Simulation summary

Within DFT (LDA), the tetragonal P42/nmc phase of Hf0.5Zr0.5O2 with La (6.25% of cation sites) and Gd (6.25% of cation sites), charge-balanced by vacancies on 3.12% of the O sublattice (relaxed lattice parameters and positions (zero stress), one Hf14Zr14La2Gd2O62 SQS, no configurational averaging) (remark: the same calculation in r2SCAN+rVV10 missed its lab check) is found to have a relative energy with respect to the ferroelectric Pca2_1 phase of -34.1 meV per formula unit.
Within RPBE//r²SCAN+rVV10, the etch step (*Si)SiF3 + F(g) → *Si• + SiF4(g) (F• breaking the last Si-Si back bond) on Si(111) with one H on each top Si atom (1.15 nm² surface cell) (remark: not checked against measurements; its electronic state is in doubt) is found to have a ΔE from separated reactants to adsorbed products, prior to desorption of -3.77 eV and an E_des of the gaseous product of -0.11 eV.